DFT results

Task: estimate the ωB97M-V//ωB97X-D3(BJ) result for the gas-phase dissociation Ta(tBu)F4⁻ → Ta(tBu)F3⁻ + F (remark: not checked against measurements).
Answer: E$_{diss}$ at 0 K 5.95 eV

Task: estimate the ωB97M-V//ωB97X-D3(BJ) result for the gas-phase dissociation GaMeCl2⁻ → GaMeCl⁻ + Cl (remark: not checked against measurements).
Answer: E$_{diss}$ at 0 K 3.60 eV

Q: What does ωB97M-V//ωB97X-D3(BJ) give for the gas-phase dissociation AlCl2(OH)⁺ → AlCl(OH)⁺ + Cl (remark: not checked against measurements)?
A: The E$_{diss}$ at 0 K is 1.34 eV.

Q: What does ωB97M-V//ωB97X-D3(BJ) give for the gas-phase dissociation Ga(MeCp)Me2⁺ → GaMe2⁺ + MeCp (remark: not checked against measurements)?
A: The E$_{diss}$ at 0 K is 1.35 eV.

Q: What does ωB97M-V//ωB97X-D3(BJ) give for the gas-phase dissociation SnMe3(SiH3)⁻ → SnMe3⁻ + SiH3 (remark: not checked against measurements; the ion is at best metastable)?
A: The E$_{diss}$ at 0 K is 1.05 eV.

Task: estimate the ωB97M-V//ωB97X-D3(BJ) result for the reaction PdO(OH)⁺(g) → PdO(g) + OH⁺(g) (remark: not checked against measurements; spin-contaminated).
Answer: E$_{diss}$ at 0 K 5.54 eV

Task: estimate the ωB97M-V//ωB97X-D3(BJ) result for the gas-phase dissociation Sc(SH)3⁺ → Sc(SH)2 + SH⁺ (remark: not checked against measurements).
Answer: E$_{diss}$ at 0 K 5.20 eV

Task: estimate the ωB97M-V//ωB97X-D3(BJ) result for the gas-phase dissociation SnH3(NiPr2)⁺ → SnH2(NiPr2)⁺ + H (remark: not checked against measurements).
Answer: E$_{diss}$ at 0 K 2.25 eV

Q: What does ωB97M-V//ωB97X-D3(BJ) give for the gas-phase unimolecular decomposition of the CF$_3$CH$_2$OCF$_2$CHF$_2$ cation to CHF$_2$CF$_2$OCHCF$_3$ + H⁺ (parent molecule: 1,1,2,2-tetrafluoroethyl 2,2,2-trifluoroethyl ether) (remark: not checked against measurements)?
A: The E$_{diss}$ at 0 K is 6.62 eV.

Task: estimate the ωB97M-V//ωB97X-D3(BJ) result for the gas-phase dissociation Ni(CO)3(CNMe)⁻ → Ni(CO)3 + CNMe⁻ (as loosely held pieces) (CNMe: methyl isocyanide) (remark: not checked against measurements; the double hybrid and the other functionals disagree; the ion is at best metastable; a dipole-bound anion wouldn't show in this basis).
Answer: E$_{diss}$ at 0 K 1.14 eV

Task: estimate the ωB97M-V//ωB97X-D3(BJ) result for the gas-phase dissociation c-C4HF7⁺ (rearranged) → c-C4F7 + H⁺ (parent molecule: heptafluorocyclobutane) (remark: not checked against measurements).
Answer: E$_{diss}$ at 0 K 6.63 eV

Q: What does ωB97M-V//ωB97X-D3(BJ) give for the gas-phase dissociation As(OH)3⁻ (in loosely held pieces) → As(OH)2 + OH⁻ (remark: not checked against measurements)?
A: The E$_{diss}$ at 0 K is 2.49 eV.

Task: estimate the ωB97M-V//ωB97X-D3(BJ) result for the gas-phase dissociation VO(OMe)⁺ → V(OMe) + O⁺ (remark: not checked against measurements; unsure, as CCSD(T) disagrees).
Answer: E$_{diss}$ at 0 K 12.34 eV

Task: estimate the ωB97M-V//ωB97X-D3(BJ) result for the gas-phase F-loss channel [WO$_2$F]⁺ → [WO$_2$]⁺ + F (remark: not checked against measurements).
Answer: E$_{diss}$ at 0 K 5.20 eV

Q: What does ωB97M-V//ωB97X-D3(BJ) give for removal of one neutral chlorine atom from gaseous NbF$_2$Cl$_3$⁻ to leave NbF$_2$Cl$_2$⁻ (remark: not checked against measurements; a ground state's spin is unsure)?
A: The E$_{diss}$ at 0 K is 4.34 eV.

Q: What does ωB97M-V//ωB97X-D3(BJ) give for removal of one neutral hydrogen atom from gaseous IrH(CO)$_2$⁻ to leave Ir(CO)$_2$⁻ (remark: not checked against measurements)?
A: The E$_{diss}$ at 0 K is 2.63 eV.

Task: estimate the ωB97M-V//ωB97X-D3(BJ) result for the gas-phase dissociation Ta(NtBu)H2⁻ → Ta(NtBu)H⁻ + H (remark: not checked against measurements; a ground state's spin is unsure).
Answer: E$_{diss}$ at 0 K 3.12 eV

Task: estimate the ωB97M-V//ωB97X-D3(BJ) result for removal of one neutral chlorine atom from gaseous VCl$_3$I⁻ to leave VCl$_2$I⁻ (remark: not checked against measurements; unsure, as CCSD(T) disagrees).
Answer: E$_{diss}$ at 0 K 3.91 eV

Task: estimate the ωB97M-V//ωB97X-D3(BJ) result for the gas-phase dissociation TiMe⁺ → Ti⁺ + CH3 (remark: not checked against measurements; unsure, as CCSD(T) disagrees).
Answer: E$_{diss}$ at 0 K 2.45 eV

Q: What does ωB97M-V//ωB97X-D3(BJ) give for the gas-phase dissociation SbOCl2⁺ (rearranged) → SbCl2 + O⁺ (remark: not checked against measurements)?
A: The E$_{diss}$ at 0 K is 7.45 eV.

Q: What does ωB97M-V//ωB97X-D3(BJ) give for the gas-phase unimolecular decomposition of the CF$_3$CF$_2$CH$_3$ cation to CH$_3$CFCF$_3$ + F⁺ (parent molecule: 1,1,1,2,2-pentafluoropropane) (remark: not checked against measurements)?
A: The E$_{diss}$ at 0 K is 11.12 eV.

Q: What does ωB97M-V//ωB97X-D3(BJ) give for the gas-phase dissociation GaF3(py)⁻ → GaF3⁻ + pyridine (py: pyridine) (remark: not checked against measurements)?
A: The E$_{diss}$ at 0 K is 1.13 eV.

Q: What does ωB97M-V//ωB97X-D3(BJ) give for the gas-phase dissociation HfF4(py)⁺ (in loosely held pieces) → HfF3(py)⁺ + F (py: pyridine) (remark: not checked against measurements)?
A: The E$_{diss}$ at 0 K is 2.18 eV.

Task: estimate the ωB97M-V//ωB97X-D3(BJ) result for the gas-phase dissociation ZrCl3(OMe)⁻ → ZrCl2(OMe) + Cl⁻ (remark: not checked against measurements).
Answer: E$_{diss}$ at 0 K 2.43 eV